First-principles data

compound; symmetry; case; theory; mean atomic volume [A^3/atom]
ordered Ga0.6Al0.4As; I-4m2; +1.5% uniaxial deformation along [100]; r2SCAN; 23.0
SrCuO6I; P-31c; -; MACE-MPA-0 (machine-learned potential); 14.2